Task: estimate the DFT (LDA) result for AlCo₃ (space group I4/mmm, No. 139).
Answer: electronic DOS in a window of about ±0.4 eV centered on the Fermi energy 1.312 states/eV per atom, degree of spin polarisation around EF -64.50 % and maximum local spin moment 1.549 μ_B

Q: What does DFT-PBEsol give for a Hf-for-vanadium substitution (Hf(V)) in Cu₂MgO₈V₂ (space group C2/m, No. 12) (1 in 4) (remark: not the ground state)?
A: The electronic DOS in a window of about ±0.4 eV centered on the Fermi energy is 0.194 states/eV per atom, the degree of spin polarisation around EF is 45.51 %, the total magnetization of the cell is 3 μ_B and the maximum local spin moment is 0.512 μ_B.

Task: estimate the DFT-PBEsol result for an Y-for-Yb substitution (Y(Yb)) in PbPdYb (space group P6̄2m, No. 189) (1 in 9) (remark: doubtful: the average over energy may be far from the value at the Fermi level itself, and can even change the other way).
Answer: electronic DOS in a window of about ±0.4 eV centered on the Fermi energy 3.970 states/eV per atom

Task: estimate the DFT-PBEsol result for a neutral Ta-site vacancy (V(Ta)) (next to 2 Mo, 6 Ta and 6 W) in Mo₂Ta₅W₅ (space group C2/m, No. 12) (36-atom cell).
Answer: electronic DOS in a window of about ±0.4 eV centered on the Fermi energy 0.636 states/eV per atom

Q: What does rMS-RPBEl give for a neutral Ir vacancy (site 1 of 4) in ScHf2Ir9 (space group P4/mmm) (24-atom cell)?
A: The electronic DOS in a window of about ±0.4 eV centered on the Fermi energy is 0.850 states/eV per atom.

Q: What does r2SCAN-L give for Mo₃Se₅Te₃V (space group Pm, No. 6)?
A: The electronic DOS in a window of about ±0.4 eV centered on the Fermi energy is 0.436 states/eV per atom.

Task: estimate the HSEsol result for Al₄Cu₂Ni₃Pt (space group P3m1, No. 156).
Answer: electronic DOS in a window of about ±0.4 eV centered on the Fermi energy 0.357 states/eV per atom

Q: What does DFT (LDA) give for a neutral In vacancy (next to 2 N) in In6NPSb4 (space group Pmm2) (24-atom cell)?
A: The electronic DOS in a window of about ±0.4 eV centered on the Fermi energy is 0.315 states/eV per atom.